Calculated properties

## ZrCuGe [Pnma], Sc substituting for Zr, 1 in 8
PBEsol results
electronic density of states near the Fermi level (within about 0.4 eV): 0.446 states/eV per atom